{"compound": "freestanding (111)-oriented cubic fluorite CeO2 (Fm-3m) film 5 cation layers thick", "system": "with 1 H2O taken up on each face per 51 Å² cell", "method": "LDA on r²SCAN+rVV10 geometries", "remark": "not checked against measurements", "energy relative to the bulk cubic (fluorite, Fm-3m) phase and free H2O at 0 K [meV per cation]": 236.9}